Computed values

1. Al5Rh2 in P63/mmc, No. 194, point defect Pd_{Al} (next to 8 Al and 4 Rh), 1 out of 20: PBEsol energy of substitution 0.0 eV
2. RhLa2Se in R-3m, No. 166, point defect S_{Se}, 1 out of 7: HSE06 DOS near EF (about ±0.4 eV) 0.468 states/eV per atom
3. ZrVSe4 in P21, neutral Zr interstitial, 24-atom cell, from the pure elements: r2SCAN (remark: doubtful: it includes the strain energy of another functional's geometry) formation energy -1.9 eV
4. Hf3FeCo2 in P-3m1: r2SCAN cell parameter a 4.468 Å, c-axis lattice parameter 10.95 Å
5. GaBiO3 in Pmc21, No. 26, (010) surface plane, t_film = 11.8 Å: HSE06 calculated lowest direct band-gap energy E_dir 3.040 eV
6. orthorhombic beryllium silicon nitride in Pna21, No. 33, (010) surface plane, t_film = 14.4 Å: rSCAN (remark: doubtful: it includes the strain energy of another functional's geometry) specific surface energy 2.6 J m⁻²
7. Al5InBa5 in P-6m2, No. 187: LDA DOS near EF (about ±0.4 eV) 0.657 states/eV per atom
8. Ga2AuPt2 in P4/mbm, No. 127: PET-MAD-S 1.6 (machine-learned potential) G_Hill 37.78 GPa, Young's modulus E in the Hill approximation 104.5 GPa, elastic stiffness c11 192.8 GPa, elastic stiffness c12 133.7 GPa, elastic stiffness c13 116.4 GPa, elastic stiffness c33 226.6 GPa
9. RhIrMn3Se8 in Cm, No. 8: r2SCAN (remark: not the ground state) crystallographic density Dx 6.357 g/cm3, nearest-neighbor distance averaged over all atoms 2.506 Å, cell parameter a 12.63 Å, length of lattice vector b 7.313 Å, c-axis lattice parameter 6.540 Å, angle β between the conventional lattice vectors a and c 109.2 deg
10. Al4Mg8Ca in C2/m, No. 12: MS-B86bl DOS near EF (about ±0.4 eV) 0.385 states/eV per atom
11. NbVO4 in C2/c, No. 15: r2SCAN+D3(BJ)-ATM net magnetization 0.3 μ_B/atom
12. B20 TcSi, point defect Si_{Tc}^{0}, 32 atoms per supercell: HSE06 DOS near EF (about ±0.4 eV) 0.451 states/eV per atom
13. Cu2ZnAlTe4 in I-42m, S substituting for Te, 1 in 16: LDA DOS near EF (about ±0.4 eV) 0.439 states/eV per atom
14. MoRh2O6 in P42/mnm, No. 136: SG4 DOS near EF (about ±0.4 eV) 0.398 states/eV per atom
15. ScInSe2 in R3m, P substituting for Se (site 2 of 2), 1 in 14: r2SCAN calculated gap between the highest occupied and lowest unoccupied levels 0.000 eV, calculated maximum gap around the Fermi energy 0.203 eV
16. BaAl2S4 in P4/nbm, neutral S vacancy, 28-atom cell, from the pure elements: LDA (remark: doubtful: it includes the strain energy of another functional's geometry) formation energy 3.8 eV
17. AgNi3Ca2Sb4 in P-4m2, No. 115, point defect Au_{Ag}, 1 out of 4: r2SCAN cell parameter a 4.464 Å, c-axis lattice parameter 10.46 Å, mean dopant-site bond length (CN = 4) 2.696 Å, relative variation of the volume per atom -0.054 %
18. Ga2InAs2Sb in I-4m2, No. 119, (100) surface plane, t_film = 6.3 Å: SevenNet-l3i5 (machine-learned potential) specific surface energy 0.5 J m⁻²
19. TaMo3 in C2/m, (100) surface, 6.3 Å film: EAM (force field) (remark: doubtful) specific surface energy 2.5 J m⁻²
20. Al2PtBa in R3m, No. 160, (11-20) surface plane, t_film = 10.9 Å: HSE06 workfunction 3.0 eV
21. Hf4MgSe8 in R-3m, No. 166: optPBE-vdW DOS near EF (about ±0.4 eV) 0.349 states/eV per atom
22. HgMg3Se4 in Cm, No. 8: HSE06 directional harmonic mean hole mass ⟨1/mh*⟩⁻¹ 0.352 mₑ
23. Zn2AgAu2Sr in P-3m1, No. 164, (10-10) surface plane, t_film = 7.7 Å: MS-B86bl workfunction 4.2 eV
24. VKCl6 in F-43m, No. 216, (110) surface plane, t_film = 13.6 Å: HSE06 calculated band gap Eg 2.0 eV
25. Co2Fe3 in P4/mmm, No. 123, (110) surface plane, t_film = 7.9 Å: GAM workfunction 4.6 eV
26. GaAg2BO4 in I-4, No. 82: PBEsol CBM effective mass 0.27 mₑ
27. RuIrO4 in I41md: LDA DOS near EF (about ±0.4 eV) 0.483 states/eV per atom, excess enthalpy over a mechanical mixture of P42/mnm RuO2 and P42/mnm IrO2 -12.09 meV per atom, G_Hill 94.81 GPa, Young's modulus E in the Hill approximation 259.0 GPa, maximum zone-centre phonon frequency ω_max of the modelled cell 784.5 1/cm, Voigt-Reuss-Hill Poisson ratio ν_VRH 0.366
28. Nb2AlTiC4 in P-1, No. 2: PBEsol DOS near EF (about ±0.4 eV) 0.222 states/eV per atom
29. Al4CuNiCo2 in P4/mmm, No. 123, point defect V_{Ni}^{0}, 32 atoms per supercell: PBEsol DOS near EF (about ±0.4 eV) 0.517 states/eV per atom, DOS spin polarization near EF -0.77 %, maximum local spin moment 0.107 Bohr magnetons
30. InNbO4 in C2/m, (110) surface, 11.1 Å film: r2SCAN valence band maximum below the vacuum level 7.2 eV
31. Ir2Cr2TiHf3 in I4mm, No. 107: PBEsol net magnetization 0.2 μ_B/atom
32. HgCd4Te5 in I-4m2, No. 119: MACE-MPA-0 (machine-learned potential) lowest ω_opt(Γ) (< 0 if imaginary) 25.13 1/cm